r2SCAN ΔSCF on r2SCAN+rVV10 geometries run on Ru(0001)-(2×2) with 0.25 ML of O in hcp sites, N atom (in C6H18N3Si; bonded to 2 C and Si; one of 3 alike) of reacted SiH(NMe2)3 (split into C6H18N3Si (on O) and H (on Ru)), adsorbed at an areal density of 0.99/nm² (remark: not checked against measurements; other products may be lower) finished: initial-state part of the N 1s shift (relative to N bonded to 2 C and Si in gaseous SiH(NMe2)3, after adding the adsorbate-free surface's work function) = 2.13 eV